DFT results

According to r²SCAN, the random-alloy phase of GaP₀.₉₆₇N₀.₀₃₃ (space group No. 186) has an E_mix of 20.7 meV/atom, an alloy interaction parameter of 1.283 eV per shared site, a theoretical density of 4.18 g/cc and a relative excess volume V^E/V_Vegard of -0.1 %.
At the r²SCAN level, the random-alloy phase of Mg₀.₇₅Mn₀.₂₅CuSb (space group No. 216) shows an E_mix of 2.2 meV/atom, an alloy interaction parameter of 0.035 eV per shared site, a theoretical density of 6.17 g/cc and a relative excess volume V^E/V_Vegard of 0.0 %.
According to r²SCAN, a random alloy of Fe0.5Ta0.5B (space group Cmcm) has an E_mix of 143.9 meV/atom, an alloy interaction parameter of 1.151 eV per shared site, a spin magnetisation per atom of 0.59 Bohr magnetons per atom, a theoretical density of 10.73 g/cc and a relative excess volume V^E/V_Vegard of 4.6 %.
At the r²SCAN level, the random-alloy phase of Si₀.₈₆₇Ir₀.₁₃₃C (space group No. 216) shows an E_mix of 149.1 meV/atom, an alloy interaction parameter of 2.581 eV per shared site, a theoretical density of 4.82 g/cc and a relative excess volume V^E/V_Vegard of 1.0 %.
According to r2SCAN+rVV10, the random-alloy phase of W(S₀.₈₈₉Se₀.₁₁₁)₂ (space group No. 194) has an E_mix of 1.1 meV/atom, an alloy interaction parameter of 0.016 eV per shared site, a theoretical density of 7.76 g/cc and a relative excess volume V^E/V_Vegard of 0.3 %.
At the r²SCAN level, the random-alloy phase of V₀.₇₃₃Ni₀.₂₆₇B (space group No. 63) shows an E_mix of 91.7 meV/atom, an alloy interaction parameter of 0.937 eV per shared site, a theoretical density of 6.04 g/cc and a relative excess volume V^E/V_Vegard of 1.1 %.
According to r²SCAN, the random-alloy phase of Hf(Si₀.₇₅Ge₀.₂₅)₂ (space group No. 63) has an E_mix of 9.6 meV/atom, an alloy interaction parameter of 0.076 eV per shared site, a theoretical density of 8.57 g/cc and a relative excess volume V^E/V_Vegard of 0.1 %.
At the r2SCAN+rVV10 level, the random-alloy phase of Cd₀.₉₃₈Fe₀.₀₆₂Se (space group No. 186) shows an E_mix of 4.0 meV/atom, an alloy interaction parameter of 0.137 eV per shared site, a spin magnetisation per atom of 0.00 Bohr magnetons per atom, a theoretical density of 5.57 g/cc and a relative excess volume V^E/V_Vegard of 0.1 %.
According to r²SCAN, a random alloy of AgIn0.233Rh0.767O2 (space group R-3m) has an E_mix of 4.6 meV/atom, an alloy interaction parameter of 0.104 eV per shared site, a theoretical density of 7.74 g/cc and a relative excess volume V^E/V_Vegard of -0.2 %.
According to r²SCAN, a random alloy of TaVO5 (space group C2/c) has an E_mix of 18.6 meV/atom, an alloy interaction parameter of 0.260 eV per shared site, a theoretical density of 6.63 g/cc and a relative excess volume V^E/V_Vegard of 0.9 %.
According to r2SCAN+U, the random-alloy phase of Ni₀.₆₂₅Zn₀.₃₇₅O (space group No. 225) has an E_mix of 5.7 meV/atom, an alloy interaction parameter of 0.048 eV per shared site, a theoretical density of 6.84 g/cc and a relative excess volume V^E/V_Vegard of 0.1 %.
At the r²SCAN level, the random-alloy phase of CaAu₀.₅Cu₀.₅In₂ (space group No. 63) shows an E_mix of 2.5 meV/atom, an alloy interaction parameter of 0.040 eV per shared site, a theoretical density of 7.25 g/cc and a relative excess volume V^E/V_Vegard of 0.1 %.
According to r2SCAN+rVV10, the random-alloy phase of InAlSb (In fraction 0.244) (space group No. 216) has an E_mix of 4.6 meV/atom, an alloy interaction parameter of 0.050 eV per shared site, a theoretical density of 4.65 g/cc and a relative excess volume V^E/V_Vegard of -0.3 %.
At the r²SCAN level, a random alloy of Nb3Sn0.5Rh0.5 (space group Pm-3n) shows an E_mix of 17.7 meV/atom, an alloy interaction parameter of 0.282 eV per shared site, a spin magnetisation per atom of 0.00 Bohr magnetons per atom, a theoretical density of 9.07 g/cc and a relative excess volume V^E/V_Vegard of -0.1 %.
At the r²SCAN level, the random-alloy phase of V₀.₂₅Sc₀.₇₅B₂ (space group No. 191) shows an E_mix of -2.7 meV/atom, an alloy interaction parameter of -0.044 eV per shared site, a theoretical density of 4.01 g/cc and a relative excess volume V^E/V_Vegard of -0.6 %.
At the r²SCAN level, the random-alloy phase of Pd₀.₄₉₂Al₀.₅₀₈ (space group No. 225) shows an E_mix of -653.6 meV/atom, an alloy interaction parameter of -2.615 eV per shared site, a spin magnetisation per atom of 0.00 Bohr magnetons per atom, a theoretical density of 7.43 g/cc and a relative excess volume V^E/V_Vegard of -4.3 %.
According to r2SCAN+U, the random-alloy phase of (Ni₀.₇₅Co₀.₂₅)₂GeO₄ (space group No. 227) has an E_mix of 1.1 meV/atom, an alloy interaction parameter of 0.020 eV per shared site, a spin magnetisation per atom of 0.00 Bohr magnetons per atom, a theoretical density of 5.98 g/cc and a relative excess volume V^E/V_Vegard of 0.0 %.
According to r²SCAN, a random alloy of Mg2Si0.743Sn0.257 (space group Fm-3m) has an E_mix of 12.6 meV/atom, an alloy interaction parameter of 0.198 eV per shared site, a theoretical density of 2.48 g/cc and a relative excess volume V^E/V_Vegard of 0.1 %.
At the r2SCAN+rVV10 level, a random alloy of PbTe0.629Se0.371 (space group Fm-3m) shows an E_mix of 13.7 meV/atom, an alloy interaction parameter of 0.117 eV per shared site, a theoretical density of 8.17 g/cc and a relative excess volume V^E/V_Vegard of 0.1 %.
At the r²SCAN level, the random-alloy phase of (Sr₀.₁₂₅Ca₀.₈₇₅)₂SiO₄ (space group No. 14) shows an E_mix of 5.4 meV/atom, an alloy interaction parameter of 0.173 eV per shared site, a theoretical density of 3.50 g/cc and a relative excess volume V^E/V_Vegard of 0.2 %.
According to r2SCAN+rVV10, a random alloy of Cd0.114Zn0.886Te (space group F-43m) has an E_mix of 4.5 meV/atom, an alloy interaction parameter of 0.089 eV per shared site, a theoretical density of 5.72 g/cc and a relative excess volume V^E/V_Vegard of -0.1 %.
According to r²SCAN, the random-alloy phase of CuAl₀.₅Rh₀.₅O₂ (space group No. 166) has an E_mix of 3.1 meV/atom, an alloy interaction parameter of 0.050 eV per shared site, a theoretical density of 6.18 g/cc and a relative excess volume V^E/V_Vegard of 0.0 %.
At the r2SCAN+rVV10 level, a random alloy of MoS1.267Te0.733 (space group P63/mmc) shows an E_mix of 27.2 meV/atom, an alloy interaction parameter of 0.176 eV per shared site, a theoretical density of 5.98 g/cc and a relative excess volume V^E/V_Vegard of 3.2 %.
At the r²SCAN level, the random-alloy phase of Nb₅Ge₀.₇₅Ga₂.₂₅ (space group No. 140) shows an E_mix of -5.1 meV/atom, an alloy interaction parameter of -0.072 eV per shared site, a theoretical density of 8.36 g/cc and a relative excess volume V^E/V_Vegard of 0.0 %.